Computed values

Crystal; Space group; System; Theory; Relative energy E_rel vs. the R-3m (form 1) polymorph [meV/atom]
rhombohedral graphite (C); R-3m; started as C2/m; LCBOP (force field); 0.000